Computed values

Q: What does HSE06-D3(BJ)//r2SCAN+rVV10 give for the etch step *Ga + *PH2 + HCl(g) → *Ga-Cl + PH3(g) (HCl turning PH2 into PH3; once the site has reacted with 2 HCl) on GaP (110) surface, no adsorbates (1.25 nm^2 surface supercell) (remark: not checked against measurements; a better way to the gas may need less)?
A: The desorption energy of the gaseous product is 1.20 eV.

Q: What does HSE06-D3(BJ)//r2SCAN+rVV10 give for the etch step *OH + *OH → *O + H2O(g) (H2O forming from OH and a neighbouring OH; once the site has reacted with 2 HCl) on pristine (110) facet of rutile-phase GeO₂ (supercell cross-section 1.07 nm²) (remark: not checked against measurements; a better way to the gas may need less; sensitive to the slab's thickness)?
A: The desorption energy of the gaseous product is 1.79 eV.